Computed values

Formula & Method & Remark & Push-out rate per path for descending the step at 25 °C [s⁻¹] & Push-out rate per path for descending the step at 100 °C [s⁻¹] & Push-out rate per path for descending the step at 250 °C [s⁻¹] & Push-out rate per path for descending the step at 400 °C [s⁻¹] \\
\hline
isolated Mg atom adsorbed at the B-type ledge of Pt(111) (triangular microfacet geometry) & transition-state theory on PBEsol & the same calculation in r2SCAN+rVV10 missed its lab check on barriers; the prefactor is assumed, and may be tenfold off & 0.020 & 14 & 26000 & 1.6e+06 \\
a single Ag adatom at a close-packed step of Al(100) & transition-state theory on PBEsol with r2SCAN+rVV10's prefactor & the same calculation in r2SCAN+rVV10 missed its lab check on barriers; the prefactor is assumed, and may be tenfold off & 110 & 14000 & 3.4e+06 & 7.1e+07 \\